Computed values

harmonic transition-state theory on rev-vdW-DF2 predicts that the surface reaction NH(ads) → H(ads) + N(ads) on Al/Ru-terminated RuAl(110) (remark: this method missed its lab check on barriers) has a log10 of the forward rate constant in s⁻¹ (200 °C) of 1.9, a log10 of the forward rate constant in s⁻¹ (300 °C) of 3.9, a log10 of the forward rate constant in s⁻¹ (400 °C) of 5.4 and a log10 of the backward rate constant in s⁻¹ (300 °C, per site at unit coverages) of 1.4.

harmonic transition-state theory on RPBE//rev-vdW-DF2 predicts that the dissociation of adsorbed CH<sub>3</sub>CH<sub>2</sub>I into adsorbed CH<sub>2</sub>CH<sub>2</sub>I and H on PF<sub>3</sub>-precovered Rh(111) (3.0 PF<sub>3</sub> per nm²) (1.01 nm² cell) (remark: further bonds break past the saddle) has a log10 of the forward rate constant in s⁻¹ (200 °C) of -0.8, a log10 of the forward rate constant in s⁻¹ (300 °C) of 1.5 and a log10 of the forward rate constant in s⁻¹ (400 °C) of 3.1.

harmonic transition-state theory on optB88-vdW//rev-vdW-DF2 predicts that the reaction Al(CH3)3F* → Al(CH3)3* + F* on Pt(111) (remark: the same calculation in rev-vdW-DF2 missed its lab check on barriers; a bond is so stretched that an adsorbate may be little more than its pieces) has a log10 of the forward rate constant in s⁻¹ (200 °C) of -4.4, a log10 of the forward rate constant in s⁻¹ (300 °C) of -1.5 and a log10 of the forward rate constant in s⁻¹ (400 °C) of 0.6.

harmonic transition-state theory on r2SCAN+rVV10//rev-vdW-DF2 gives the Langmuir–Hinshelwood step HCOOH* + I* → HCOO* + HI* on the (321) surface of Mo precovered with 5.4 I per nm² (1.11 nm² cell) (remark: the same calculation in rev-vdW-DF2 missed its lab check on clean surfaces' barriers; the layer rearranges into a higher form than its reference, and a lower one may exist; the path's real top is probably higher; only an estimate, as no saddle converged) a log10 of the forward rate constant in s⁻¹ (200 °C, per site at unit coverages) of 4.9, a log10 of the forward rate constant in s⁻¹ (300 °C, per site at unit coverages) of 6.5, a log10 of the forward rate constant in s⁻¹ (400 °C, per site at unit coverages) of 7.7 and a log10 of the backward rate constant in s⁻¹ (300 °C, per site at unit coverages) of 9.1.